Calculated properties

AgCmTe2 in P-421m / r2SCAN+rVV10 / net moment: 0.00 μB per formula unit